Computed values

According to r2SCAN ΔSCF on r2SCAN+rVV10 geometries, a surface Zn atom (bonded to 3 O, and to S of the adsorbate; level with the adsorbate-free surface's top heavy atom) beside intact adsorbed EtSH on ZnO(10-10) (wurtzite, clean surface) (coverage 0.75 × 10¹⁴ cm⁻²) (remark: its lab check passed, but had no case like this; at best metastable, as a reacted form is lower) has a Zn 2p3/2 BE shift from the substrate signal of 0.34 eV, an initial-state part of BE(Zn 2p3/2) − BE(substrate Zn 2p3/2) of 0.44 eV and a final-state (screening) contribution to the Zn 2p3/2 binding energy shift from the substrate line of -0.10 eV.

According to r2SCAN ΔSCF on r2SCAN+rVV10 geometries, a Zn atom (in HOZn; bonded to O, and to 3 O of the surface) of the adsorbed product of the step O-ZnEt* + H2O → O-Zn(OH)* + C2H6 (earlier: ZnEt2 binds at O-H and loses Et as C2H6) on hydroxylated β-Ga2O3(010), with 5.8 terminal OH and 5.8 bridging OH per nm² (coverage 0.73 per nm²) (remark: not checked against measurements; the product may have lower forms) has a ΔBE of Zn 2p3/2 vs. 2-fold C-coordinated Zn in gas-phase Zn(C2H5)2 of -1.21 eV, an initial-state part of the Zn 2p3/2 shift (relative to Zn bonded to 2 C in gaseous ZnEt2) of -0.93 eV and a final-state (screening) part of the Zn 2p3/2 shift (relative to Zn bonded to 2 C in gaseous ZnEt2) of -0.28 eV.